Task: estimate the r2SCAN with spin–orbit coupling result for CsLi2F3 in Cmcm.
Answer: SOC-induced valence-band spin splitting 0.00 meV, k-linear spin-splitting coefficient of the valence band 0.00 eV Å, conduction-band spin splitting 0.00 meV and coefficient α of the linear-in-k spin splitting in the conduction band 0.00 eV Å

Task: estimate the r2SCAN with spin–orbit coupling result for C10H24CdCl2N4S2 in #2.
Answer: SOC-induced valence-band spin splitting 0.00 meV, k-linear spin-splitting coefficient of the valence band 0.00 eV Å, conduction-band spin splitting 0.00 meV and coefficient α of the linear-in-k spin splitting in the conduction band 0.00 eV Å

Task: estimate the r2SCAN with spin–orbit coupling result for magnesium selenate in #82.
Answer: SOC-induced valence-band spin splitting 0.00 meV and conduction-band spin splitting 0.00 meV

Task: estimate the r2SCAN with spin–orbit coupling result for zirconium cobalt iridium antimonide (Zr2CoIrSb2) in #6.
Answer: SOC-induced valence-band spin splitting 0.00 meV, conduction-band spin splitting 15 meV and coefficient α of the linear-in-k spin splitting in the conduction band 0.14 eV Å